Computed values

Ti₃ZrLu₄O₁₄ (R-3m, no. 166); HSE06 (remark: doubtful: it includes the strain energy of another functional's geometry); energy of mixing from Lu2Ti2O7 and Lu2Zr2O7 in the Fd-3m structure: 0.241 meV/atom
Lu4Zr3TiO14 (R-3m); MACE-MPA-0 (machine-learned potential) (remark: doubtful: the cell and its end members may not have kept one structure); energy of mixing from Lu2Ti2O7 and Lu2Zr2O7 in the Fd-3m structure: -0.042 meV/atom